DFT results

- orthorhombic HfWTi2O8 (Cmmm): PBEsol calculated band-gap energy 0.00 eV
- orthorhombic CdHg2SeTe2 (Imm2), (100) slab, 9.0 Å slab: HSE06 calculated band-gap energy 1.31 eV
- tetragonal LaRhNiP2 (P4/nmm), (100) slab, 10.2 Å slab: HISS calculated band-gap energy 0.00 eV
- Al5As3Se3 (Pmm2): PBEsol K0 48 GPa
- orthorhombic RbAgO2 (Cmcm), (100) slab, 7.0 Å slab: HSE06 calculated band-gap energy 2.14 eV
- tetragonal ZnInAlTe4 (I-4), Hf incorporated on the In sublattice (Hf_In), 1 in every 5 substituted: CAM-B3LYP (remark: doubtful) calculated largest gap near EF 3.185 eV, calculated E_gap (HOMO-LUMO) 3.185 eV
- tetragonal Hf4ZrC2N3 (I4mm): PET-OMat-S (machine-learned potential) Voigt–Reuss–Hill shear modulus 157.4 GPa, E_VRH 385.4 GPa, elastic stiffness constant C11 438.0 GPa, elastic stiffness constant C12 163.7 GPa, elastic stiffness constant C13 101.0 GPa, elastic stiffness constant C33 487.3 GPa
- monoclinic Mo2SSe2Te (C2/m): PET-MAD-S 1.6+D3(BJ) (machine-learned potential) minimum optical phonon frequency ω_min at the Γ point (imaginary modes negative) 18.50 cm⁻¹
- La5Ru3Al2 (I213), neutral Al vacancy, 40-atom cell: PBEsol calculated E_gap (HOMO-LUMO) 0.000 eV
- tetragonal HfZr3NbN5 (I4mm): r²SCAN cell parameter a 3.203 Å, lattice parameter c 22.84 Å
- tetragonal HfRu2Si2 (I4/mmm), (100) slab, 4.0 Å slab: r²SCAN γ_surf 2.37 J m⁻²
- rhombohedral Ti2Te3 (R-3), P incorporated on the Te sublattice (P_Te), 1 in every 18 substituted: PBEsol ΔE_sub 0.04 eV